According to HISS, antiperovskite Er3InC (space group No. 221) (remark: not the ground state) has a computed band gap of 0.00 eV. At the r²SCAN+SOC level, BaSr2Zn (space group No. 139) shows a volume of 44.2 Å³/atom. According to HSE06, ordered Sn0.5Ge1.5C (space group No. 8) has a computed band gap of 0.00 eV. According to HSEsol+SOC, Nb2PtPd (space group No. 123) has a volume of 15.6 Å³/atom. At the N12 level, CuSn4 (space group No. 68) shows an energy of formation of -0.10 eV/atom. At the r²SCAN+D3(BJ) level, Sb2SnSe5 (space group P1) (-2.4% biaxial strain in the (001) plane) shows a computed smallest direct gap of 1.640 eV. At the PET-OMAD-S (machine-learned potential) level, Pt2RhAuZn2 (space group No. 139) shows a volume of 14.3 Å³/atom. According to mBEEF, Ti3WCN3 (space group No. 123) has an energy of formation of -1.19 eV/atom. According to PBEsol, WRu2Ag (space group Cmcm) (on the lattice of WRu2Ir) has a density of states within about 0.2 eV of the Fermi level of 0.928 states/eV per atom. According to r2SCAN, FeCr2S4 (space group No. 12) (at 6 GPa) has a longest distance from Fe to its first shell of neighbours of 2.251 Å and a change in volume of -4.276 %. At the PET-MAD-S 1.6 (machine-learned potential) level, V4C3 (space group No. 12) shows a shear modulus (Hill average) of 132.1 GPa, a Young's modulus (Hill average) of 331.5 GPa, a Poisson's ratio (Hill average) of 0.255, a longitudinal speed of sound in a polycrystal of 8.334 km/s, a transverse speed of sound in a polycrystal of 4.782 km/s and an elastic Debye temperature of 737.9 K. At the PET-OMAD-S (machine-learned potential) level, SrYSi (space group No. 139) shows a bulk modulus of 41 GPa. According to optB88-vdW, Ba2CaScSb2 (space group No. 115) has an energy of formation of -0.80 eV/atom. According to PBEsol, Au6InSn (space group No. 187) has a volume of 18.3 Å³/atom. According to r2SCAN, Cs2SnP2 (space group No. 72) has a density of 3.927 g/cm³, a mean distance to the nearest neighbour of 3.017 Å, a lattice constant a of 7.678 Å, a lattice constant b of 14.50 Å, a lattice constant c of 6.782 Å and a mean distance from the Sn site to its 4 nearest neighbours of 2.549 Å. At the PBEsol level, Y4RuZn3 (space group No. 123) shows a bulk modulus of 77 GPa.